DFT results

- Al3Ir2Rh (space group P4/mmm), neutral V_Ir defect, calculated in a cell of 24 atoms: DFT-r2SCAN density of states within about 0.4 eV of the Fermi energy 0.257 states/eV per atom
- MnO (space group P-62m): DFT-r2SCAN (remark: doubtful) spin polarization around the Fermi energy 70.35 %
- AlSi2Y (space group P-3m1): DFT-PBEsol volume 19.2 Å^3/atom
- NiPTa (space group Pnma), (010) surface, 3.6 Å thick film: r2SCAN+rVV10 density of states within about 0.2 eV of the Fermi energy 0.447 states/eV per atom